DFT results

With r2SCAN, we obtain for Cu_In⁰ in Cu₃In₂Pd₄ (C2/m, monoclinic) (36-site supercell, all Δμ = 0 relative to the elemental phases) a formation energy of 1.21 eV.
Calculations on AlNiRh₂(110) (Fm3̄m, cubic) (10.4 Å thick) with HISS yield a work function of 4.59 eV.
With PBEsol, we obtain for Fe₂IrRh₆(100) (C2/m, monoclinic) (12.4 Å thick) a mean distance to the nearest neighbour of 2.599 Å, a distance between the film's outermost nuclei of 10.78 Å and a shortest distance between two atoms of 2.554 Å.
Calculations on BaCoO₅Ta (C2/c, monoclinic) with HSE06 yield a lattice constant a of 6.955 Å, a lattice constant b of 9.561 Å and a lattice constant c of 7.537 Å.
With r2SCAN+rVV10, we obtain for Hf₂Se₈SnV (P2/m, monoclinic) (remark: not the ground state) a density of states within about 0.4 eV of the Fermi level of 0.299 states/eV per atom, a spin polarisation near the Fermi level of 51.76 % and a largest spin moment on one atom of 1.360 μB.
Calculations on Se_O (site 8 of 8) in MgO₁₆W₄Zn₃ (P2, monoclinic) (1/32 substitution) with r2SCAN+D3(BJ)-ATM yield a substitution energy of 4.87 eV.
Calculations on Br₂Cl₂Cs₂Pb(100) (I4/mmm, tetragonal) (5.6 Å thick) with HISS yield an electron affinity of 1.69 eV.
Calculations on Co₄CuNiPt₄ (Cm, monoclinic) with PBEsol yield a density of 14.96 g/cm³, a mean distance to the nearest neighbour of 2.487 Å, a lattice constant a of 15.85 Å, a lattice constant b of 2.655 Å, a lattice constant c of 6.199 Å and a β of the conventional cell of 104.4 °.
Calculations on a (010) film of AuSn4 (about 12 Å thick, with In for the outermost Sn) with r2SCAN (remark: doubtful) yield a work function of 3.95 eV.
Calculations on AgCeSi₂ (Cmcm, orthorhombic) with BEEF-vdW yield a net magnetic moment of 0.18 μB/atom.
With r2SCAN, we obtain for a (100) film of Ni2AuZn (about 8 Å thick (on the ordered crystal's own axes), with Ag for the outermost Au) (remark: doubtful: the cells may differ in a second way, such as a distortion that only some of them made, so their differences needn't come from the stated change) a spin polarisation near the Fermi level of -54.99 % and a largest spin moment on one atom of 0.584 μB.
Calculations on a neutral As vacancy in LaPtAs (P63/mmc) (36-atom cell) with r2SCAN yield a density of states within about 0.4 eV of the Fermi level of 0.303 states/eV per atom.
Calculations on Zn_Cd (site 3 of 4) in Cd₄Hg₃Te₇ (C2, monoclinic) (1/8 substitution) with r2SCAN0 yield a calculated widest gap near the Fermi level of 1.543 eV and a calculated gap between filled and empty levels of 1.543 eV.
Calculations on Ni_Ir in IrPZr (P31m, trigonal) (1/9 substitution) with PBEsol yield a density of states within about 0.4 eV of the Fermi level of 0.514 states/eV per atom.
Calculations on the (100) surface of Tl2ZnSnSe4 (I-42m) (4.0 Å film) with HSE06 yield an ionization energy of 6.00 eV.
With HSE06+D3(BJ), we obtain for a 2D slab of germanium phosphide (GeP) (R3m, rhombohedral) (1 layer thick) an ionization energy of 6.27 eV.